Computed values

Q: What does PBEsol give for a neutral missing Li atom (v_Li) (4-fold site) in alpha-LiH2N (periodic cell with 32 atoms)?
A: The net spin moment of the cell is 1 μB and the largest spin moment on one atom is 0.057 μB.

Task: estimate the optB88-vdW result for Sn replacing Al (Sn_Al) in InAlPAs (Pmm2) (sublattice concentration 1/8) (remark: doubtful: it includes the strain energy of another functional's geometry).
Answer: substitution energy 2.07 eV

Q: What does r2SCAN give for the (100) facet of hafnium oxide (HfO2) (C2/m) (6.3 Å thick film)?
A: The surface energy is 1.88 J/m2.

Q: What does HSE06+D3(BJ)-ATM give for a neutral Zn vacancy in rock-salt ZnO (Fm-3m) (54-atom cell) (remark: doubtful)?
A: The net spin moment of the cell is 2 μB.

Q: What does MS2 give for the (001) facet of ordered Si0.5Ge0.5 (Pmma) (5.5 Å film with H-terminated surfaces)?
A: The ionization energy is 5.52 eV.

Q: What does LDA give for Al7SnSe6S2 (Cm) (intermediate pair)?
A: The calculated widest gap near the Fermi level is 0.896 eV and the calculated gap between filled and empty levels is 0.000 eV.

Task: estimate the LDA result for a neutral missing Mo atom (v_Mo) (next to 6 Se) in ordered MoS0.5Se1.5 (P3m1) (in-plane strain: -1% biaxial, plane: (0001), cell size: 24 atoms, μi = μi(pure element)) (remark: doubtful: it includes the strain energy of another functional's geometry).
Answer: formation energy 5.18 eV

Q: What does MACE-MPA-0 (machine-learned potential) give for GaAlSbBi (R3m)?
A: The lowest optical phonon at the zone centre (negative if imaginary) is 47.35 cm⁻¹.

Q: What does PET-OMat-S (machine-learned potential) give for Al4AsP3 (P-43m)?
A: The bulk modulus is 79 GPa.

Task: estimate the PBE result for ordered Al0.25In0.75Sb (P-43m) (remark: doubtful).
Answer: elastic Debye temperature 174.8 K

Q: What does LDA give for an isolated sheet of gallium sulfide (GaS)?
A: The ionization energy is 6.31 eV.

Q: What does mBJ give for Cs4F2ICl (P4/m)?
A: The mean electron effective mass is 0.57 m_e.

Q: What does PW91 give for potassium silver bromide (KAgBr2) (P-3m1)?
A: The mean electron effective mass is 0.30 m_e.

Q: What does PBE give for the (110) surface of B2 CoAl (Pm-3m) (12.0 Å film)?
A: The surface energy is 2.26 J/m2.

Q: What does PET-OMat-S (machine-learned potential) give for an isolated sheet of GeSb2SeTe3 (R3m) (1L nanosheet) (remark: doubtful: it includes the strain energy of another functional's geometry)?
A: The formation energy is -0.15 eV/atom.

Task: estimate the RPBE result for ordered InP0.5Sb0.5 (P3m1).
Answer: density of states within about 0.2 eV of the Fermi level 0.045 states/eV per atom

Q: What does HSE06 give for a neutral N-on-B antisite defect (N_B) in a sheet of BN (periodic cell with 32 atoms)?
A: The calculated widest gap near the Fermi level is 4.313 eV and the calculated gap between filled and empty levels is 4.313 eV.

Task: estimate the HSEsol result for Li4Cd2SnGeS8 (Pm).
Answer: calculated band gap 3.18 eV

Task: estimate the HSE03 result for a sheet of WMoSe3S (remark: doubtful).
Answer: electron affinity 3.47 eV

Q: What does PBE+D3(BJ) give for Sn4TeSSe6 (Cm)?
A: The density is 5.936 g/cm³, the mean distance to the nearest neighbour is 2.721 Å, the lattice constant a is 25.00 Å, the lattice constant b is 3.856 Å, the lattice constant c is 6.674 Å and the β of the conventional cell is 105.4 °.

Q: What does PBE give for W2MoSi6 (C2/m)?
A: The lattice constant a is 8.502 Å, the lattice constant b is 3.228 Å and the lattice constant c is 9.677 Å.

Q: What does LDA give for the (100) surface of TiNbO4 (P-421m) (4.7 Å film)?
A: The mean distance to the nearest neighbour is 1.846 Å, the distance between the film's outermost nuclei is 4.478 Å and the shortest distance between two atoms is 1.843 Å.

Task: estimate the PBEsol result for the (11-20) surface of In3P2As (P3m1) (4.2 Å film).
Answer: electron affinity 3.65 eV

Task: estimate the r2SCAN result for the (001) surface of B20 RhGe (P213) (7.3 Å film).
Answer: work function 4.57 eV